Calculated properties

W lattice-matched in-plane to an Mo(110) substrate; RPBE (remark: the same calculation in r2SCAN+rVV10 missed its lab check on wetting); layer 1 addition energy per atom, relative to the equilibrium bulk metal (negative: wets): 0.16 eV; layer-resolved formation energy per atom, ML 2, relative to unstrained bulk metal: 0.03 eV; layer-resolved formation energy per atom, ML 3, relative to unstrained bulk metal: 0.02 eV; Δγ for the first monolayer, bulk-metal reference: 0.36 J/m²; mean adatom binding energy in the first ML, gas-phase atom reference (positive = bound): 7.49 eV; energy change per atom on swapping the first monolayer with the substrate's outermost layer: -0.15 eV
the reaction Al(N(CH3)2)2Br* → Al(N(CH3)2)2* + Br* on Al-terminated γ-TiAl(110); RPBE//rev-vdW-DF2; activation barrier relative to the adsorbed reactant: 0.29 eV; TS energy vs. gas-phase reactant: -1.11 eV
amorphous In-Ga-Zn-O (In:Ga:Zn = 1:3:6), Zn atom (neighbours O at 1.89, 2.07 and 2.10 Å; nearest metal Ga at 2.79 Å; 1.72 Å from the defect) at an O vacancy (charge +1; the missing O was bonded to 1 Ga and 2 Zn; nearest metals Zn at 1.7 Å, Ga at 1.7 Å, Zn at 2.3 Å, Zn at 2.6 Å and Ga at 3.3 Å); HSE06 on r2SCAN geometries (remark: a learned potential made the glass; this form is never the stable one in HSE06); s-projected atomic spin population (PAW sphere): 0.048 electrons; p contribution to the atom's net spin in its projector augmented-wave (PAW) sphere: 0.045 electrons; spin-up minus spin-down d occupation in the atom's PAW sphere: 0.009 electrons
amorphous Al2O3 with 7.2 OH per nm², reaction BCl3 → BCl2* + Cl*, 1.11 nm² cell; optB88-vdW//r2SCAN+rVV10 (remark: r2SCAN+rVV10 missed its lab check on barriers; includes a surface proton's move; one patch of a glass that a learned potential made; other bonds change too; the slab has a lower form); surface reaction barrier starting from the adsorbed state: 0.41 eV
NiI2 adsorbed on Si-terminated NiSi2(111); optB88-vdW//rev-vdW-DF2 (remark: the same calculation in rev-vdW-DF2 missed its lab check on binding energies); harmonic free energy of adsorption at 10 Pa and 200 °C: -2.21 eV; harmonic free energy of adsorption at 10 Pa and 300 °C: -1.94 eV; harmonic free energy of adsorption at 10 Pa and 400 °C: -1.67 eV
am-InGaZnO4, O atom (neighbours Ga at 1.95 Å (which has 5 O), Zn at 2.06 Å (4 O), In at 2.12 Å (5 O), In at 2.29 Å (5 O); 1.58 Å from the defect) at an O vacancy (charge +2; the missing O was bonded to 1 In, 1 Ga and 2 Zn; nearest metals Ga at 2.0 Å, Zn at 2.1 Å, Zn at 2.2 Å, In at 2.4 Å and Ga at 3.5 Å), 1 eV broadening, energy scale calibrated to ZnO's measured peak; r2SCAN with half a core hole (remark: not checked against measurements; a learned potential made the glass); O K-edge σ_abs at peak 1 of 5: 1.28 Mb; O K-edge XAS peak cross-section (peak 2 of 5): 0.87 Mb; absolute height of the 3rd of 5 oxygen K-edge absorption peaks: 0.80 Mb; absolute height of the 4th of 5 oxygen K-edge XAS peaks: 0.85 Mb; absolute height of the 5th of 5 oxygen K-edge XAS peaks: 0.50 Mb
Be_W substitutional defect in amorphous WN, mean over sites; DFT-r2SCAN (remark: a learned potential made the glass); atomic magnetic moment of Be: 0.0 μB; NN distance around Be: 1.61 angstrom
clean TiN(100), Mo atom (in ClMoO2; bonded to 2 O and Cl, and to N and Ti of the surface) of the adsorbed product of the step MoO2Cl2 → MoO2Cl* + Cl*, coverage 0.86 per nm²; RPBE ΔSCF on r2SCAN+rVV10 geometries (remark: not checked against measurements; the product may have lower forms; less sure for a transition metal in a compound); ΔBE(Mo 3d5/2) vs. Mo bonded to 2 O and 2 Cl in MoO2Cl2(g) after adding Φ of the adsorbate-free surface: -7.58 eV
Ru2Al3 [I4/mmm], O trapped at a vacancy of Al, the lowest of the inequivalent Al sites, O next to 4 Al and 1 Ru, one Ru atom moved from its own site to a site of Al, including the vacancy's formation, O taken from H2O with release of H2, removed Al referred to the pure element; PBEsol on rescaled r2SCAN geometries (remark: not checked against measurements); solution energy without ZPE correction: 3.33 eV; energy of solution corrected for zero-point vibrations using r2SCAN frequencies: 3.11 eV
(101) surface of α-cristobalite SiO2 with a surface NH2 density of 4.9 nm⁻², reaction N-H* + Si2Cl6 → N-Si(SiCl3)Cl2* + HCl (first ligand exchange; SiCl3 = trichlorosilyl), 1.63 nm² cell; transition-state theory on ωB97M-V//r2SCAN+rVV10 with a CCSD(T) cluster correction (remark: r2SCAN+rVV10 missed its lab check on barriers; a higher saddle may lie on the way; the products lie above the transition state; the surface is metastable, as it has a lower form); base-10 logarithm of the per-site rate (s⁻¹, per free site) of barrier crossing from the gas at 1 Torr and 100 °C: 4.0; base-10 logarithm of the per-site rate (s⁻¹, per free site) of barrier crossing from the gas at 1 Torr and 200 °C: 2.8; base-10 logarithm of the per-site rate (s⁻¹, per free site) of barrier crossing from the gas at 1 Torr and 300 °C: 2.1; base-10 logarithm of the per-site rate (s⁻¹, per free site) of barrier crossing from the gas at 1 Torr and 400 °C: 1.6; log10 k (s⁻¹) for barrier crossing from the adsorbed state, 100 °C: 7.2; log10 k (s⁻¹) for barrier crossing from the adsorbed state, 200 °C: 8.4
(0001) face of titanium with one phosphorus atom incorporated substitutionally in its first atomic layer; r2SCAN+rVV10 on rescaled rev-vdW-DF2 geometries (remark: the same calculation in rev-vdW-DF2 missed its lab check on pure metals; magnetic, but relaxed without spin); substitutional incorporation energy (P source: gaseous PH3 minus 3/2 H2, Ti sink: crystalline Ti): -3.27 eV; E_segr from a like site at 4.5 Å depth to this site (negative if exothermic): -0.97 eV
Os [P63/mmc], substrate-free layer, 0.86 nm thick, parallel to the (0001) plane, 4 atomic layers, 300 K, current along [1-100]; PBEsol on rescaled r2SCAN geometries (remark: not checked against measurements); Sharvin conductance per width G_Sh/W at a Fermi-level offset of -0.2 eV: 17.7 G₀/nm; Sharvin conductance per width G_Sh/W at a Fermi-level offset of -0.1 eV: 16.5 G₀/nm; Sharvin conductance per width G_Sh/W at a Fermi-level offset of +0.1 eV: 16.4 G₀/nm; Sharvin conductance per width G_Sh/W at a Fermi-level offset of +0.2 eV: 17.5 G₀/nm
tetragonal (P42/nmc) ZrO2 co-doped with 3.12 at.% Ga and 3.12 at.% Nb (cation basis), stress-free, one quasi-random Zr30GaNbO64 cell; r2SCAN+rVV10; Ga effective coordination number: 4.0; average bond length of Ga: 1.898 angstrom; Zr effective coordination number: 6.6; average bond length of Zr: 2.149 angstrom; Nb effective coordination number: 4.5; average bond length of Nb: 1.940 angstrom
dissociation of adsorbed cyclo[CH(SiH2)CHCHCHCH] into adsorbed Cp and SiH2 on the Si-terminated (10-11) surface of hexagonal MoSi2; harmonic transition-state theory on optB88-vdW//rev-vdW-DF2 (remark: the same calculation in rev-vdW-DF2 missed its lab check on barriers; no saddle was found on the path); log10 k_fwd (s⁻¹) at 200 °C: 7.3; log10 k_fwd (s⁻¹) at 300 °C: 8.8; log10 k_fwd (s⁻¹) at 400 °C: 9.8; log10 of the backward rate constant in site⁻¹ s⁻¹ at 300 °C and unit coverages: 9.3
beta-SiC, Sc substituting for Si, charge -1, no free-carrier scattering, 1e20 defects/cm³; PBEsol (partly with r2SCAN force constants) + T-matrix and Boltzmann transport (remark: the same calculation in r2SCAN missed its lab check on dopants that give free carriers; the defect's scattering is probably a little low; may not be converged in the phonon mesh; from a small supercell, whose images affect the defect strongly); lattice thermal conductivity (LTC) at T = 200 K: 357 W/m·K; lattice thermal conductivity (LTC) at T = 400 K: 180 W/m·K; lattice thermal conductivity (LTC) at T = 600 K: 124 W/m·K
Cl-terminated Si(001)-(2×1), reaction GeH2(g) + Cl* → GeH2Cl* (insertion in a surface bond) at a surface Ge atom next to Si, 2.36 nm² cell; transition-state theory on HSE06-D3(BJ)//r2SCAN+rVV10 (remark: not checked against measurements; a barrierless path may exist); base-10 logarithm of the per-site rate (s⁻¹, per free site) of barrier crossing from the gas at 1 Torr and 600 °C: 4.1; base-10 logarithm of the per-site rate (s⁻¹, per free site) of barrier crossing from the gas at 1 Torr and 800 °C: 3.7; base-10 logarithm of the per-site rate (s⁻¹, per free site) of barrier crossing from the gas at 1 Torr and 1000 °C: 3.5; log10 k (s⁻¹) for barrier crossing from the adsorbed state, 400 °C: 11.6; log10 k (s⁻¹) for barrier crossing from the adsorbed state, 600 °C: 11.8; log10 k (s⁻¹) for barrier crossing from the adsorbed state, 800 °C: 11.9
otherwise clean (10-10) surface of GaN subjected to −3.0% strain in the surface plane, reaction NH3(g) + CH3* → NH2* + CH4(g) (exchange with a surface group; the molecule's H atom bonds to the surface group's C atom, and the rest of the molecule stays on the surface) at a surface Ga atom, a neighbouring N bears H, 1.24 nm² cell; r2SCAN+rVV10 (remark: not checked against measurements); E_ads before reaction (negative = bound): -1.77 eV; net reaction energy including product desorption, from separated reactants to separated products: -0.79 eV; reaction energy ΔE, separated reactants → adsorbed products (before desorption): -1.06 eV; energy cost of desorbing the gaseous product from the surface: 0.27 eV
Ni-doped Rh Σ5 (210)[001] symmetric tilt grain boundary (fcc), one solute atom per 0.81 nm²; DFT-r2SCAN (remark: not checked against measurements; the host has moments that may be an artifact); energy change on moving the solute from a substitutional site in bulk Rh to its most stable site on either fracture surface: -0.41 eV
wurtzite GaN containing 25 at.% scandium relative to total cations, (0001) film at -2% biaxial strain, one quasi-random Ga36Sc12N48 cell, uniform polarization reversal through the layered hexagonal structure; DFT (LDA) (remark: the same calculation in r2SCAN+rVV10 missed its lab check; real films switch at far lower fields); intrinsic E_c from the steepest slope of the path (forward): 37.9 MV/cm; intrinsic switching field from the maximum slope of the energy path, backward: 38.8 MV/cm
fcc ScH2, r2SCAN structure; HSE06 + Boltzmann transport with a constant relaxation time (remark: the same calculation in r2SCAN missed its lab check on Hall coefficients for a constant mean free path); ordinary low-field Hall coefficient R_H at 295 K (negative for electrons): 0.079 ×10⁻¹⁰ m³/C
loss of one H atom from adsorbed CH3CH2CH2 to the Co(0001) surface, leaving CH3CHCH2* and H*; harmonic transition-state theory on RPBE//rev-vdW-DF2; log10 k_fwd (s⁻¹) at 200 °C: 11.1; log10 k_fwd (s⁻¹) at 300 °C: 11.4; log10 k_fwd (s⁻¹) at 400 °C: 11.7; log10 of the backward rate constant in site⁻¹ s⁻¹ at 300 °C and unit coverages: 8.7
wurtzite AlN containing 16.7 at.% lanthanum relative to total cations, (0001) film at -1% biaxial strain, one quasi-random Al40La8N48 cell; DFT-PBEsol (remark: the same calculation in r2SCAN+rVV10 missed its lab check); ε_∞ perpendicular to c: 5.64; ε_∞ parallel to c: 5.80
polar orthorhombic (Pca21) Hf0.5Zr0.5O2 with Gd on 6.25% of the cation sites and compensating vacancies on 1.56% of the O sites, (111) film at -3% biaxial strain, one quasi-random Hf15Zr15Gd2O63 cell, single domain, axis 1 the long one and 3 along the polarization as counted from fluorite; DFT (LDA) (remark: not checked against measurements); stiffness matrix element C44: 81 GPa; stiffness matrix element C55: 80 GPa; stiffness matrix element C66: 123 GPa
gas-phase dissociative ionization e⁻ + InEtCl2 → InCl2⁺ + C2H5 + 2 e⁻; B2GP-PLYP-D3(BJ)//ωB97X-D3(BJ) (remark: not checked against measurements); E_th (thermochemical, 0 K): 10.59 eV